{"compound": "Sr3Ru2SnO9 (strontium ruthenium tin oxide)", "space_group": "Cmmm", "method": "MACE-MPA-0 (machine-learned potential)", "ΔHf [eV atom⁻¹]": -2.01}
{"compound": "Ga4AlAsPSb3", "space_group": "P1", "system": "P1 site ordering, fraction of unlike pairs = 60%", "method": "PET-MAD-S 1.6+D3(BJ) (machine-learned potential)", "ΔHf [eV atom⁻¹]": -0.30}
{"compound": "InBAl2N4", "space_group": "P-42m", "method": "DFT (PBE)", "ΔHf [eV atom⁻¹]": -0.67}
{"compound": "Mn-Zr-Al compound MnZr2Al", "space_group": "Fm-3m", "method": "DFT (PBE)", "ΔHf [eV atom⁻¹]": -0.19}
{"compound": "ZnSn3O4 (zinc tin oxide)", "space_group": "P4mm", "method": "vdW-DF-cx", "remark": "doubtful: it includes the strain energy of another functional's geometry", "ΔHf [eV atom⁻¹]": -1.38}
{"compound": "HgMnSSe", "space_group": "R3m", "method": "AM05", "remark": "doubtful: it relaxed to a cell whose proportions differ from the given one's by over 8%", "ΔHf [eV atom⁻¹]": -0.40}
{"compound": "Ti-Fe-Pt-Ni compound TiFePtNi", "space_group": "Pmmm", "method": "r²SCAN+rVV10", "remark": "doubtful: it includes the strain energy of another functional's geometry", "ΔHf [eV atom⁻¹]": -0.56}
{"compound": "K4AsI", "space_group": "I4/mmm", "method": "DFT (PBE)", "ΔHf [eV atom⁻¹]": -0.62}